DFT results

r2SCAN gives KBaAgHfS4 in P-42c, #112 a volume of 28 Å^3/atom.
HSE06 gives BaPbAl4S8 in P422, #89 (+3% biaxial strain in the (100) plane) a volume of 25 Å^3/atom.
r2SCAN predicts that Cs3MoO3H3 in R3, #146 (+1% uniaxial strain along [1-100]) has a volume of 21 Å^3/atom.
r2SCAN gives Sc4Ag2CuAl in R-3m, #166 an a of 4.774 angstrom, a c-axis length of 23.28 angstrom, a mass per unit volume of 5.270 g/cm³ and a mean nearest-neighbour distance of 2.849 angstrom.
PET-MAD-S 1.6 (machine-learned potential) predicts that Ag5Cd2 in P-1 has a formation enthalpy of 0.0 eV atom⁻¹.
r2SCAN predicts that Ba2Ir3Pt in C2/m has a mass per unit volume of 14.08 g/cm³, a mean nearest-neighbour distance of 2.916 angstrom, an a of 9.670 angstrom, a b lattice parameter of 5.634 angstrom, a c-axis length of 9.701 angstrom and an angle between the a and c axes of the conventional cell of 111.0 deg.
PBEsol predicts that Sc2IrNi2Pt in C2/c (+2.25% shear strain between [001] and [010]) has a mean density of states in a window of roughly ±0.4 eV centred on EF of 0.861 states/eV per atom, an E_strain of 1.897 meV atom⁻¹ and a shear stress τ of 1.810 GPa.
r2SCAN predicts that Hf3TiPt6 in Amm2 (-0.5% biaxial strain in the (001) plane) has a longest center-to-vertex distance in the Ti coordination polyhedron of 3.408 angstrom and an out-of-plane strain ε⊥ for the (001) orientation of 0.418 %.
LDA+SOC predicts that UNi4Zn in F-43m, #216 (+2.4% biaxial strain in the (001) plane) has a mean density of states in a window of roughly ±0.2 eV centred on EF of 1.262 states/eV per atom, an E_strain of 10.85 meV atom⁻¹ and a direction-averaged in-plane stress σip (positive for tension) of 5.455 GPa.
PET-OMAD-S (machine-learned potential) predicts that WNi2Si3 in Pmc21 (+1.5% biaxial strain in the (100) plane) has an E_strain of 3.410 meV atom⁻¹ and a direction-averaged in-plane stress σip (positive for tension) of 2.860 GPa.
r2SCAN predicts that PdCo2PtGe2 in Amm2, #38 has a formation enthalpy of -0.1 eV atom⁻¹.
HSE06+D3(BJ) predicts that C4N5S3 in P-1, #2 (at 6 GPa) has a mean density of states in a window of roughly ±0.4 eV centred on EF of 0.106 states/eV per atom.